Formula & Case & Method & Remark & Intrinsic-atomic-orbital (IAO) charge of Si (ground state) [e] \\
\hline
SiO$_{2}$ on (001) silicon (model 3) & Si atom (bonded to 4 Si at 2.34 to 2.37 Å; 3.9 Å from the defect's centre; 8.8 Å into the Si from the interface) at a Si vacancy (charge 0; 8.8 Å into the Si from the interface) in a stack & HSE & one small model of the interface & 0.00 \\